First-principles data

BiGa2AlN4 in Aem2 by HSE06 hybrid DFT → density 6.874 g/cm^3, ⟨d_NN⟩ 1.992 Å, lattice parameter along the a axis 6.719 Å, length of lattice vector b 6.708 Å, unit-cell edge length c 9.248 Å
InS in F-43m, at 1.5 GPa by HSE06 hybrid DFT → electronic density of states near the Fermi level (within about 0.2 eV) 0.452 states/eV per atom, avg. Fermi velocity v_F 6.099 10⁵ m/s, enthalpy relative to the I4/mmm phase 404.2 meV atom⁻¹
Ti2SiGeO8 in I-4m2 by r2SCAN meta-GGA → electron effective mass m* 3.58 mₑ
Zr4O2SbS in P-6m2, on the lattice of Zr4C2SbS by TM → electronic density of states near the Fermi level (within about 0.2 eV) 0.700 states/eV per atom
Sn3PtS6Se2 in P3m1 by HLE17 → m_h* (harmonic average over directions) 1.918 mₑ
InBi in P-6m2, -1% uniaxial strain along [0001] by r2SCAN meta-GGA → avg. Fermi velocity v_F 10.01 10⁵ m/s
CaPuO4 in R-3m by PET-OMat-S (machine-learned potential) → V/N 12.9 Å³/atom
Sc8ZrP6 in R-3, at 1.5 GPa by r2SCAN meta-GGA → C33 93.13 GPa, C44 62.53 GPa, Hill-averaged Poisson ratio 0.246, longitudinal sound speed in the polycrystalline material 6.421 km s⁻¹, transverse wave speed c_T in a polycrystalline solid 3.728 km s⁻¹, θ_D from elastic constants 451.9 K
RhCuAl3 in I4mm by PET-OMat-S (machine-learned potential) (remark: without LO-TO splitting) → maximum zone-center phonon frequency (no LO-TO splitting) 385 1/cm
Sr2IrCoSi2 in P-4m2 by DFT-LDA → heat of formation -0.65 eV/atom
K3RbPbP2 in R3m by PET-MAD-S 1.6 (machine-learned potential) (remark: without LO-TO splitting) → maximum zone-center phonon frequency (no LO-TO splitting) 219 1/cm
ZnSe in R3m, +1% biaxial strain in the (0001) plane by DFT (PBEsol) → calculated direct gap E_g,dir 1.187 eV; vs experiment: unstrained ZnSe (F-43m): band gap = 2.58 eV (298 K)
GaBiTa2O8 in Cm by DFT-LDA → m_h* (harmonic average over directions) 1.391 mₑ
Cd3ZnSSe3 in P3m1, +0.75% uniaxial strain along [1-100] by HSE06 hybrid DFT → V/N 26.7 Å³/atom
Sr3Sc2O5Te in P4/mmm by r2SCAN meta-GGA → V/N 17.4 Å³/atom
Zr3SiP in Cmcm by PET-MAD-S 1.6 (machine-learned potential) (remark: doubtful: it relaxed to a cell whose proportions differ from the given one's by over 8%) → bulk elastic modulus 119 GPa
Ca2Ir3As4 in P4mm, -1.5% uniaxial strain along [001] by r2SCAN meta-GGA → lattice parameter along the a axis 4.171 Å, unit-cell edge length c 9.803 Å, density 9.312 g/cm^3, ⟨d_NN⟩ 2.589 Å, shortest As nearest-neighbour distance 2.373 Å, largest As–ligand distance in the first coordination shell 2.526 Å
Ba2PtNiO6 in Fm-3m by r2SCAN-L → V/N 13.1 Å³/atom
anti-CdCl2-type Cs2O in R-3m, +1.5% biaxial strain in the (0001) plane by DFT (PBEsol) → E(ε) − E(0) 1.096 meV atom⁻¹, half-trace of the in-plane stress tensor (compression negative) 0.389 GPa
SmCuGe in Cmcm by PET-OMat-S (machine-learned potential) → V/N 20.2 Å³/atom
Sr2AlNbO6 in P4/mmm, -2% uniaxial strain along [001] by HSE06 hybrid DFT → V/N 11.8 Å³/atom
RbCaH3 in Pm-3m, +2.4% biaxial strain in the (001) plane, other dimensions held by DFT-LDA (remark: doubtful) → electron effective mass m* 0.49 mₑ
HfTaNb2Ni4Si8 in I4mm, spins ferromagnetic by DFT (PBEsol) → V/N 13.7 Å³/atom
Pt4Ni5 in I4/mmm, +0.8% biaxial strain in the (001) plane by SevenNet-l3i5 (machine-learned potential) → V/N 13.2 Å³/atom